Within BEEF-vdW, rhombohedral Si9C7 (#160) (at 0.5 GPa) (remark: doubtful) is found to have a DOS near EF (about ±0.4 eV) of 0.232 states/eV per atom.